Calculated properties

4H-silicon carbide (P6<sub>3</sub>mc), Rh<sub>i</sub> defect, 4H polytype, charge +1, spin 1, about C3v symmetry, nucleus: Si with 4 C at 1.88 to 1.89 Å, 3.78 Å from the atom with the most spin, mean of 3 alike by HSE06 (remark: the ground state is unsure; the isotropic part lacks core polarization) → ²⁹Si principal hyperfine coupling constant (smallest in magnitude) -10.7 MHz, ²⁹Si principal hyperfine coupling constant (intermediate in magnitude) -11.0 MHz, silicon-29 hyperfine interaction along the principal axis of strongest coupling -14.2 MHz
diamond cubic silicon, (N<sub>Si</sub>–S<sub>Si</sub>) defect complex, charge 0, spin 1/2, about C3v symmetry, nucleus: Si with 4 Si at 2.36 to 2.37 Å, 5.92 Å from the atom with the most spin, mean of 6 alike by HSE06 (remark: the cell is far too small for this state; sensitive to the k-mesh; the isotropic part lacks core polarization) → ²⁹Si principal hyperfine coupling constant (smallest in magnitude) -15.8 MHz, ²⁹Si principal hyperfine coupling constant (intermediate in magnitude) -16.0 MHz, silicon-29 hyperfine interaction along the principal axis of strongest coupling -17.2 MHz
hafnon (hafnium orthosilicate), Ge<sub>Hf</sub> defect, charge +1, spin 1/2, about C1 symmetry, nucleus: Si with 4 O at 1.57 to 1.67 Å, 1.67 Å from the atom with the most spin by HSE06 (remark: the isotropic part lacks core polarization) → ²⁹Si principal hyperfine coupling constant (smallest in magnitude) 25.7 MHz, ²⁹Si principal hyperfine coupling constant (intermediate in magnitude) 27.4 MHz, silicon-29 hyperfine interaction along the principal axis of strongest coupling 28.3 MHz
β-silicon nitride, Re<sub>Si</sub> defect, charge +2, spin 1/2, about Cs symmetry, nucleus: Si with 4 N at 1.70 to 1.78 Å, 3.03 Å from the atom with the most spin, mean of 2 alike by HSE06 (remark: the isotropic part lacks core polarization) → ²⁹Si principal hyperfine coupling constant (smallest in magnitude) -20.0 MHz, ²⁹Si principal hyperfine coupling constant (intermediate in magnitude) -20.3 MHz, silicon-29 hyperfine interaction along the principal axis of strongest coupling -27.6 MHz